First-principles data

With r²SCAN with half a core hole, we obtain for an O atom (neighbours Zn at 1.95 Å (which has 4 O), In at 2.08 Å (5 O), Ga at 2.15 Å (5 O), Zn at 2.18 Å (5 O)) in amorphous In-Ga-Zn-O (In:Ga:Zn = 2:1:2) (non-defective cell, melt-quench realization 2, spectrum broadened by 1 eV, photon energies calibrated using the experimental ZnO peak) (remark: such values missed their lab check; a learned potential made the glass) an onset of the O K-edge absorption (where the cross-section reaches 0.25 Mb) of 531.11 eV, a centroid of the O K-edge absorption (over 528 to 548 eV) of 538.77 eV, a peak energy of the O K-edge absorption (1st of 4 peaks) of 534.1 eV, a peak energy of the O K-edge absorption (2nd of 4 peaks) of 537.0 eV, a peak energy of the O K-edge absorption (3rd of 4 peaks) of 540.4 eV and a peak energy of the O K-edge absorption (4th of 4 peaks) of 544.4 eV.
Calculations on cyclo[C(CH3)(SiI2)CHCHCHCH] adsorbed on Sc/Si-terminated ScSi(010) (axes c < a < b) with RPBE//rev-vdW-DF2 (remark: the same calculation in rev-vdW-DF2 missed its lab check; a pose with a barely broken bond is lower; some starts fell apart, so it may be short-lived) yield a formation energy (against CH4(g), SiH4(g), HI(g) and H2(g)) of 5.45 eV.
Calculations on silicon-doped HfO<sub>2</sub> in the polar Pca2_1 phase, Si on 6.25% of cation sites (uniform switching through the tetragonal structure, (111) film, ε<sub>biax</sub> = 0%, one quasirandom Hf<sub>30</sub>Si<sub>2</sub>O<sub>64</sub> cell) with PBEsol (remark: not checked against measurements; the tetragonal structure is distorted) yield a switching barrier of 33.5 meV per formula unit, an energy of the reversed state relative to the start, with the dopants left in place of 15.5 meV per formula unit and a spontaneous polarization (half the charge switched along c) of 42.5 μC/cm².
With optB88-vdW//r²SCAN+rVV10, we obtain for MoO2Cl2 adsorbed on a full inhibitor layer of aniline (bound by aniline + OH* → C6H6N* + H2O; 2.7 per nm²) on amorphous MoO<sub>3</sub> with 4.1 OH/nm² (model of the native oxide on Mo) (1.46 nm² surface unit cell) (remark: not checked against measurements; one patch of a glass that a learned potential made) a molecular adsorption energy (negative if bound) of -0.98 eV.
With LAK on r²SCAN geometries, we obtain for an O atom (bonded to 2 Ga and 1 Zn; 3.99 Å from the defect) at an O vacancy (charge +2; the missing O was bonded to 2 In and 1 Zn; nearest metals Zn at 2.4 Å, Zn at 2.8 Å, In at 2.9 Å, Ga at 3.9 Å and Zn at 4.0 Å) in low-density amorphous InGaZnO<sub>4</sub> (4.75 g/cm³) (remark: such values missed their lab check; a learned potential made the glass; includes a lasting rearrangement of the glass; the sign means little, as η is near 1) a quadrupole coupling C_Q of ¹⁷O of 3.50 MHz.
Calculations on the gas-phase formation of TiHF<sub>3</sub> and AlH<sub>2</sub>F from TiF<sub>4</sub> and AlH<sub>3</sub> via ligand exchange with ωB97M-V//ωB97X-D3(BJ) (remark: not checked against measurements) yield a transition-state enthalpy at 298 K (relative to the separated reactants, singlet path, step 2 of 2) of -60.3 kJ/mol.
Calculations on hcp Ru(11-20) surface with a single C adatom per surface supercell (A = 80 Å² per surface cell) with r²SCAN + Boltzmann transport (remark: this method missed its lab check) yield a diffuseness 1 - p of electron scattering (share of drift momentum lost, 0 if specular) of 0.716, an added resistivity times thickness per surface of a thick film (averaged over current directions) of 5.51 μΩ cm nm, an added resistivity times thickness per surface of a thick film (current along [0001]) of 2.94 μΩ cm nm, an added resistivity times thickness per surface of a thick film (current along [1-100]) of 8.09 μΩ cm nm, a diffuse-scattering cross-section per defect of 7.0 Å² and a rise in resistivity times thickness over the clean surface's, scaled to one defect per nm² of 0.54 μΩ cm nm.
Calculations on zinc blende GaN with Y on 8.33% of the cation sites (stress-free, one quasi-random Ga44Y4N48 cell) with r²SCAN+rVV10 yield a mean Bader charge of Ga of 1.64 e, a mean Bader charge of Y of 1.98 e and a mean Bader charge of N of -1.67 e.
With ωB97M(2)//PBE0-D3(BJ), we obtain for the gas-phase reaction TiHCl3 → TiHCl2 + Cl a bond dissociation enthalpy at 298 K of 409.7 kJ/mol.
Calculations on the reaction Zn* + 2 F* + 2 HCOOH(g) → Zn vacancy + Zn(HCOO)2(g) + 2 HF(g) at a top Zn atom (originally bonded to 4 F and 1 O) on fluorine-passivated wurtzite ZnO(10-10) with 11.9 fluorine atoms per nm² (surface unit cell of 1.34 nm²) with RPBE//r²SCAN+rVV10 (remark: r2SCAN+rVV10 missed its lab check on which materials etch; the surface is metastable, as it has a lower form) yield an overall reaction energy per atom removed of 1.24 eV.
With ωB97M-V//ωB97X-D3(BJ), we obtain for the gas-phase dissociation (SiMe2O)3⁺ → C6H17O3Si3 (SMILES [CH2][Si]1(C)O[Si](C)(C)O[Si](C)(C)O1) + H⁺ (parent molecule: hexamethylcyclotrisiloxane) (remark: not checked against measurements) a dissociation energy at 0 K of 8.64 eV.
Calculations on Ge-H bond cleavage in GeH(SiH<sub>3</sub>)F-H (SiGe cluster model) by aqueous HF<sub>2</sub>⁻ (associative pathway, 3 additional explicit waters, etchant concentration 1 mol/L) with PBE0-D3(BJ)/SMD//B3LYP-D4 (remark: this method missed its lab check; no saddle was found, so a constrained structure stands in for it) yield a Gibbs energy of the first transition state relative to the separated reactants (Ge-F forms, 25 °C) of 30.1 kJ/mol.
Calculations on the reaction [C4H9S]* + Mo(PhEt)2 → [C4H9S]Mo(PhEt)* + PhEt (Mo(PhEt)2 = bis(ethylbenzene)molybdenum) at a full inhibitor layer of butanethiol (bound by BuSH → C4H9S* + ½ H2; 5.6 per nm²) on pristine (100) surface of TiN (1.78 nm² surface unit cell) with optB88-vdW//r²SCAN+rVV10 (remark: not checked against measurements; a structure isn't fully relaxed; from a constrained structure, not a true saddle; its electronic state is in doubt; the reference layer relaxed to a lower form) yield a transition-state energy (relative to the separated reactants) of 5.49 eV.
Calculations on initially unpassivated copper (100) surface with oxygen adsorbed to an areal density of 11.8 atoms/nm² (surface unit cell of 1.01 nm²) with r²SCAN+rVV10 (remark: a rebuilt layer, which a real surface needn't reach; from a provisional projection) yield a mean ICOHP of the intact back bonds to Cu before the modification (surface Cu bonded to 2 O of the added atoms) of -0.93 eV and a mean ICOHP of the intact back bonds to Cu after the modification (surface Cu bonded to 2 O of the added atoms) of -0.64 eV.
With PBEsol ΔSCF on r²SCAN+rVV10 geometries, we obtain for a C atom (bonded to 3 H and C) of intact adsorbed EtOH on bare, unpassivated (100) MgO (coverage = 0.71/nm2) a core-level C 1s binding energy (from the vacuum level of the adsorbate-free surface, calibrated to one measured line) of 289.92 eV.
With PBEsol, we obtain for wurtzite Al<sub>0.75</sub>Sc<sub>0.25</sub>N alloyed with Be at 2.08% of the metal sites and O at 2.08% of the non-metal sites (0 GPa, Al<sub>35</sub>Sc<sub>12</sub>BeN<sub>47</sub>O quasirandom supercell, single configuration) (remark: the same calculation in r2SCAN+rVV10 missed its lab check) an electromechanical coupling kt² of 18.7 %.